Crystal & Symmetry & Case & Theory & Remark & Result & measured \\
\hline
CsNa2H2F & Immm & neutral H vacancy, 30-atom cell & DFT (PBEsol) & - & net magnetic moment of the simulation cell (spin only) 1 Bohr magnetons; maximum site-projected spin moment 0.018 Bohr magnetons & - \\
Nb4RhPt3 & P4/mmm & (110) facet, 3.9 Å film & r2SCAN+SOC & doubtful: it includes the strain energy of another functional's geometry & surface energy per unit area 2.45 J m⁻² & - \\
NaVF4 & P21/c & (001) facet, 11.0 Å film & r2SCAN meta-GGA & - & maximum site-projected spin moment 1.617 Bohr magnetons & - \\
NbMoS3Se & Pm & two-dimensional structure, 1 layer & rVV10 & doubtful & workfunction 5.89 eV & - \\
W6PtNi & P4/mmm & - & HSE06 hybrid DFT & - & N(E) within ~0.4 eV of EF 0.617 states/eV per atom & - \\
Ti6Ga2N & P4/mmm & Si incorporated on the Ga sublattice (SiGa), 1 in 8 & r2SCAN meta-GGA & - & substitution energy -0.28 eV & - \\
Rb3OI & Pm-3m & Se incorporated on the I sublattice (SeI), 1 in 8 & DFT (PBEsol) & - & net magnetic moment of the simulation cell (spin only) 1 Bohr magnetons; maximum site-projected spin moment 0.132 Bohr magnetons & - \\
TiNiAl5 & P4/mmm & Zn substituting for Ni, 1 in 4 & HISS & - & N(E) within ~0.4 eV of EF 0.361 states/eV per atom & - \\
Sn2Ge13Si & P3m1 & - & r2SCAN meta-GGA & - & lattice constant a 4.074 angstrom; c 26.80 angstrom & - \\
double perovskite La2NiTiO6 & - & (010) facet, 8.3 Å film & r2SCAN meta-GGA & - & E_vac − E_CBM 3.51 eV & - \\
Ag4CuIn & P4/mmm & Au incorporated on the Ag sublattice (AuAg) (13-fold site), 1 in 16 & r2SCAN meta-GGA & - & N(E) within ~0.4 eV of EF 0.286 states/eV per atom & - \\
Ca2Nb2O7 & Fd-3m & Sc substituting for Nb, 1 in 8 & r2SCAN meta-GGA & - & lattice constant a 10.44 angstrom; doped-site bond distance d_avg, averaged over the 6 nearest neighbours 2.086 angstrom; atomic volume change ΔΩ/Ω0 0.039 % & - \\
2Ha-tantalum diselenide & - & Zr incorporated on the Ta sublattice (ZrTa), 4.17% Zr & rVV10 & doubtful: the cells may differ in a second way, such as a distortion that only some of them made, so their differences needn't come from the stated change & N(E) within ~0.4 eV of EF 0.652 states/eV per atom & - \\
Pt3Bi4Te2 & P31m & (10-10) facet, 12.2 Å film & PET-OMat-S (machine-learned potential) & - & surface energy per unit area 0.49 J m⁻² & - \\
TiIrSi & P-62m & - & r2SCAN meta-GGA & - & density 10.25 g/cm^3; nearest-neighbor distance averaged over all atoms 2.492 angstrom; lattice constant a 6.282 angstrom; c 3.813 angstrom; average bond length from Si to its 9 closest atoms 2.567 angstrom & - \\
stibnite antimony sulfide & - & - & DD-r2SCANH & - & calculated largest eigenvalue gap in the neighborhood of the Fermi level 1.921 eV; calculated energy gap between occupied and unoccupied states 1.921 eV & band gap 1.72 eV (orthorhombic, 298 K, direct) \\
MgHf4In5 & P4/mmm & (101) facet, 9.2 Å film & r2SCAN meta-GGA & - & workfunction 3.79 eV & - \\
TaNb2MoCo12 & I4mm & neutral Nb vacancy (VNb) (site 1 of 2), 32-atom cell & r2SCAN meta-GGA & - & spin polarization near the Fermi level -63.21 %; net magnetic moment of the simulation cell (spin only) 17.65 Bohr magnetons; maximum site-projected spin moment 1.325 Bohr magnetons & - \\
Al3PAs2 & C2 & (100) facet, 17.8 Å film & MACE-MPA-0 (machine-learned potential) & - & surface energy per unit area 0.74 J m⁻² & - \\
Cd3SSe2 & P63mc & neutral native Cd interstitial (Cd_i), 48-atom cell & optB88-vdW & - & net magnetic moment of the simulation cell (spin only) 0.000 Bohr magnetons; maximum site-projected spin moment 0.000 Bohr magnetons & - \\
Ga3Al2NP4 & - & slab cut parallel to the (010) plane, about 8 Å thick (on the ordered crystal's own axes) & DFT (PBEsol) & - & E_vac − E_CBM 4.14 eV & - \\
CsTaSBr4 & C2 & (100) facet, 16.9 Å film & r2SCAN meta-GGA & - & calculated Eg^dir 2.478 eV & - \\
Si (silicon) & - & substitutional Te atom (TeSi), 1 in 54 & r2SCAN+rVV10 & doubtful: the moment doesn't fit the electron count, so bands are partly filled on this k-mesh & net magnetic moment of the simulation cell (spin only) 1.348 Bohr magnetons; maximum site-projected spin moment 0.045 Bohr magnetons & - \\
Te (tellurium) & Pm-3m & (110) facet, 8.9 Å film & r2SCAN meta-GGA & - & workfunction 4.94 eV & Te (P3121): work function 4.7 eV (contact potential) \\